DFT results

| compound | symmetry | method | result |
|---|---|---|---|
| CeW4O13 | #139 | DFT-r2SCAN | volume 14.0 Å³ per atom |
| P2H4Cl2 | #12 | r²SCAN+D4 | net magnetic moment 0.00 μB per atom |